Benchmark for B1 CrC

### Lattice constant a
| source | value | notes |
|---|---|---|
| DFT-r2SCAN | 4.138 Å | calculated |
| DFT-PBEsol | 4.033 Å | calculated |
| DFT (LDA) | 3.998 Å | calculated |
| DFT-PBE | 4.102 Å | calculated |
| measured | 4.03 Å | NaCl type |